Sr4MgZn (P4/mmm)
functional: DFT-r2SCAN
closest Sr–Zn contact distance: 3.41 Å
closest Sr–Mg contact distance: 3.59 Å

cubic Fe1 Pt1 Ti1 Zn1 (No. 216)
functional: r2SCAN + spin-orbit coupling
mL(Fe) with spins along the c direction: 0.066 μB
mL(Pt) with spins along the c direction: 0.031 μB
orbital moment μL of Fe for spins parallel to the a axis: 0.065 μB
orbital moment μL of Pt for spins parallel to the a axis: 0.007 μB

monoclinic sodium tetraamidogallate (No. 14)
functional: r2SCAN+rVV10 shifted to the HSE06 gap
direct-transition absorption onset at α = 1 × 10⁴ cm⁻¹: 4.58 eV
calculated optical absorption onset relative to Eg: 0.07 eV
direct-transition absorption onset at α = 10 × 10⁴ cm⁻¹: 5.85 eV
direct absorption coefficient at 589 nm: 0.00 per μm
maximum theoretical PV efficiency for a 0.5-micrometer-thick absorber (direct absorption only): 0.0 %

cubic Lu2 Rh1 Ru1 (No. 225)
functional: DFT-r2SCAN
density of electronic states at εF: 0.43 per eV per atom

triple perovskite LiBa3Os2O9
functional: DFT-r2SCAN
K0: 94 GPa

orthorhombic lithium chloride monoammoniate (No. 36)
functional: r2SCAN+rVV10
hole effective mass along c: 1.6 mₑ
hole effective mass along [010]: 2.0 mₑ
a-axis hole mass mh,a: 5.7 mₑ

tetragonal Co1 Ga1 Rh1 S4 (No. 91)
functional: DFT-r2SCAN
magnitude of the Ga quadrupole coupling constant: 4.46 MHz
frequency of the uppermost Ga NQR line: 2.54 MHz
principal EFG component Vzz at the Rh site: -3.37 ×10²¹ V/m²
Rh-site field-gradient asymmetry parameter: 0.27

hexagonal Ba3 S4 Se3 V2 (No. 173)
functional: r2SCAN+rVV10
closest V–S contact distance: 2.12 Å
closest V–Se contact distance: 2.28 Å
closest Ba–S contact distance: 3.08 Å